DFT results

α-cristobalite SiO<sub>2</sub>(101) surface with 4.9 single silanol groups per nm², Hf atom (in C6H20HfLaN3O2; bonded to O and 3 N) of the adsorbed product of the step La-O-H* + Hf(NMe2)4 → La-O-Hf(NMe2)3* + HNMe2 (earlier: LaCp3 binds at O-H and loses Cp as CpH, then H2O replaces the grafted group's Cp with OH, releasing CpH (twice)), coverage 0.61 per nm² by r2SCAN ΔSCF on r2SCAN+rVV10 geometries (remark: not checked against measurements; the product may have lower forms; less sure for a transition metal in a compound) => initial-state part of the Hf 4f7/2 shift (relative to Hf bonded to 4 N in gaseous Hf(NMe2)4) 0.81 eV
TiN(111) with a mixed O/OH termination (O:OH = 2:1) filling all sites of the next N layer, Hf atom (bonded to 4 O, and to O of the surface) of intact adsorbed Hf(OMe)4, coverage 1.08 per nm² by r2SCAN ΔSCF on r2SCAN+rVV10 geometries (remark: not checked against measurements; an idealized termination; less sure for a transition metal in a compound) => initial-state part of the Hf 4f7/2 shift (relative to Hf bonded to 4 O in gaseous Hf(OMe)4, after adding the adsorbate-free surface's work function) 0.92 eV